First-principles data

DFT-r2SCAN predicts that He at an interstitial site (He_i) in Lu-Ir-Al compound Lu2IrAl3 (P6_3/mmc) (remark: in a cell of 12 atoms) has a binding energy of an extra helium atom to the host lattice of -2.51 eV and a volume occupied by a single inserted He atom of 6.1 Å3.